Computed values

Zr3TaN4 in R-3m, (01-18) slab | r2SCAN | surface energy per unit area 1.46 J m⁻²
ZrTaTe4 in P-3m1 | r2SCAN+rVV10 | E_form -0.69 eV atom⁻¹
monoclinic SrCrO4 | a search for surface states (r2SCAN) (remark: may differ on a face or cut of like energy) | theoretical intrusion of empty surface bands into the bulk gap 0.03 eV | theoretical extension of filled surface states into the gap from the valence band edge 0.12 eV | theoretical total extent of surface states into the band gap 0.15 eV
Ti2Si2O7 in C2/m | HSE06 | net magnetic moment μ 0.00 Bohr magnetons per atom
Sr6PbO8 in Fm-3m | r2SCAN | formation energy of a surface O vacancy 2.35 eV
Fe5CoAl6 in P2/m | r2SCAN | lowest E_f (antisite pair) 0.09 eV
1T-HfS2 in P-3m1, orbitals: Hf S | r2SCAN+D3 | theoretical offset of the lowest direct gap above the band gap Eg in a free-standing single layer 0.76 eV | monolayer ionization potential 6.71 eV | vacuum level difference across the freestanding monolayer 0.00 eV | theoretical band gap increase from bulk to freestanding monolayer 0.31 eV | isolated-layer net areal moment density m/A 0 μB per nm²
CdGa7Al8Sb16 in P1 | PBEsol | net magnetic moment μ 0.00 Bohr magnetons per atom
GeSe3 in P21/m | optB86b-vdW | E_form -0.08 eV atom⁻¹
Ca2Pd2In in C2/c | r2SCAN | B0 64 GPa
NiAs-type CrSb | r2SCAN | largest local moment 3.24 μ_B | μ_0M_s 0.00 T | absolute value of the spin polarization at EF 0.00 % | energy change from FM to the most stable non-FM ordering -80 meV per magnetic atom [expt.: ordered moment 2.7 μB (for Cr, 298 K, neutron diffraction)]
La3BiCu2O8 in Amm2, (113) slab | r2SCAN (remark: may be polar) | surface energy per unit area 0.84 J m⁻²
W2Si in Fddd | PBEsol | average volume per atom 14.3 Å³ per atom
CuCd2GaSe4 in I-42m, (001) surface | r2SCAN+rVV10 | surface energy per unit area 0.66 J m⁻²
Sc2OsSn in P4/mmm | r2SCAN+rVV10 | E_form -0.60 eV atom⁻¹
InSbSe in Pm | a fit to the RPA's screening (on r2SCAN's bands) | range-separation parameter μ 1.12 Å⁻¹
V5C2 in C2/m, (041) slab | r2SCAN | surface energy per unit area 2.91 J m⁻²
YPtSn in P-62m | r2SCAN | net magnetic moment μ 0.00 Bohr magnetons per atom
Na2Ga2S3 in C2/m | r2SCAN+rVV10 | crystal density 3.20 g cm⁻³ | formation energy with respect to competing phases -41 meV atom⁻¹ | E_coh per atom 3.61 eV atom⁻¹
BeNi7Al16O32 in Cm | r2SCAN+U | average volume per atom 9.3 Å³ per atom
KBiF6 in P42/mcm | r2SCAN+rVV10 | net magnetic moment μ 0.00 Bohr magnetons per atom
Mg2Te3O8 in C2/c | r2SCAN | E_form -1.77 eV atom⁻¹
FeCo5Al4 in P4/mmm, (110) surface | RPBE | Ead of N using RPBE -0.61 eV
Ni7MnTa16O48 in C2/m | r2SCAN+U | theoretical energy gap 2.34 eV